Computed values

compound  symmetry  case  functional  remark  result
zinc-blende gallium antimonide  -  (110) facet, 4.3 Å film  PBE+D3(BJ)  doubtful: it includes the strain energy of another functional's geometry  surface energy σ 0.57 J m-2
rhombohedral gallium fluoride  -  S-on-F substitution (S_F), 16.7% S  mBJ  -  total spin moment per cell 1 μ_B; largest local magnetic moment (spin contribution) 0.709 μ_B
Sn2SSe  Pmn21  (100) surface, 8.2 Å film  DFT-PBEsol  -  ionization energy 5.10 eV
cubic strontium titanate  Pm-3m  neutral Sr vacancy (V_Sr), 35-atom cell, from the pure elements  DFT-PBE  -  formation energy 8.28 eV
TiNbSi4  F222  Zr substituting for Ti, 1 in 6  DFT-r2SCAN  -  substitution energy 0.18 eV
Co₂RhAl  Pmmm  (110) facet, 4.2 Å film  DFT (LDA)  -  near-Fermi-level density of states (DOS, window half-width ≈ 0.2 eV) 1.065 states/eV per atom; DOS spin polarization near E_F -53.25 %; largest local magnetic moment (spin contribution) 1.495 μ_B
TiGeSi  Fdd2  (010) facet, 4.3 Å film  DFT-PBEsol  -  work function φ 4.24 eV
scheelite-type strontium molybdate  I4₁/a  (001) facet, 9.1 Å film  DFT-PBE  -  ionization energy 7.19 eV